Calculated properties

InSc₂Mg [Fm3̄m, No. 225] by HSE06 hybrid DFT => volume 22.3 Å³ per atom
Ag₂SrSe₂ [I4/mmm, No. 139] by BLYP => volume 25.9 Å³ per atom
LuFeNO [P4/mmm] by PET-OMat-S (machine-learned potential) => volume 12.2 Å³ per atom
Ca2Au2AsSb [P3m1] by PBEsol+D3 => volume 22.0 Å³ per atom
Al₂Ga₂N₃P [P3m1, No. 156], (0001) in-plane biaxial strain of -0.8% by DFT-LDA => volume 12.4 Å³ per atom
Pd₄Se [P4̄2₁c, No. 114], +2.4% [001] uniaxial strain by DFT (PBEsol) => volume 15.4 Å³ per atom
SbPSe [Immm, No. 71] by SevenNet-0 (machine-learned potential) => volume 22.8 Å³ per atom
ZrTiAg [I4mm] by PET-OMat-S (machine-learned potential) => volume 19.4 Å³ per atom